First-principles data

r2SCAN+rVV10 run on CoCp2 adsorbed on bare GaN(10-10), coverage 1.01 per nm², intact (remark: partly dissociated, with a bond stretched by over 18%) finished: shortest bond from adsorbate Co to surface Ga = 2.38 Å, shortest bond from adsorbate Co to surface N = 2.02 Å, shortest bond from adsorbate C to surface Ga = 2.00 Å, shortest bond from adsorbate C to surface N = 1.52 Å, largest change in Co-C bond length on adsorption = 2.082 Å, largest adsorption-induced change in C-C bond length = 0.149 Å